Calculations on a zinc-blende Si₀.₅Ge₀.₅(1 1 0) slab (F4̄3m) (H-capped slab of thickness 5.9 Å) with r²SCAN yield a distance between the slab's top and bottom atomic planes, not counting H of 3.867 angstrom and a minimum pair distance r_min (H atoms omitted) of 2.384 angstrom.

Calculations on a 2H-SiC(101̄0) slab (P6₃mc) (H-capped slab of thickness 10.7 Å) with PBE yield a distance between the slab's top and bottom atomic planes, not counting H of 8.899 angstrom and a minimum pair distance r_min (H atoms omitted) of 1.884 angstrom.

Calculations on the (11-20) surface of GeSi3 (P3m1) (3.8 Å film, hydrogen-capped) with LDA yield a distance between the slab's top and bottom atomic planes, not counting H of 1.937 angstrom and a minimum pair distance r_min (H atoms omitted) of 2.326 angstrom.

Calculations on a diamond-cubic Ge(1 1 1) slab (H-capped slab of thickness 16.4 Å) with PBEsol yield a distance between the slab's top and bottom atomic planes, not counting H of 13.81 angstrom and a minimum pair distance r_min (H atoms omitted) of 2.445 angstrom.

With PBE, we obtain for an ordered Sn₀.₅Ge₀.₅(0001) slab (R3̄m) (H-capped slab of thickness 14.3 Å) a distance between the slab's top and bottom atomic planes, not counting H of 11.34 angstrom and a minimum pair distance r_min (H atoms omitted) of 2.489 angstrom.

Calculations on an ordered Sn₀.₂₅Si₀.₇₅(112̄0) slab (P3m1) (H-capped slab of thickness 8.0 Å) with r²SCAN yield a distance between the slab's top and bottom atomic planes, not counting H of 6.319 angstrom and a minimum pair distance r_min (H atoms omitted) of 2.359 angstrom.

Calculations on a SnSi₂Ge₃(112̄0) slab (P3m1) (H-capped slab of thickness 8.1 Å) with PBEsol yield a distance between the slab's top and bottom atomic planes, not counting H of 6.459 angstrom and a minimum pair distance r_min (H atoms omitted) of 2.396 angstrom.

Calculations on a diamond cubic Si(0 0 1) slab (Fd3̄m) (H-capped slab of thickness 8.2 Å) with PBEsol yield a distance between the slab's top and bottom atomic planes, not counting H of 6.731 angstrom and a minimum pair distance r_min (H atoms omitted) of 2.338 angstrom.

Calculations on the (0001) surface of hexagonal diamond Sn (P63/mmc) (15.1 Å film, hydrogen-capped) with PBEsol yield a distance between the slab's top and bottom atomic planes, not counting H of 12.19 angstrom and a minimum pair distance r_min (H atoms omitted) of 2.807 angstrom.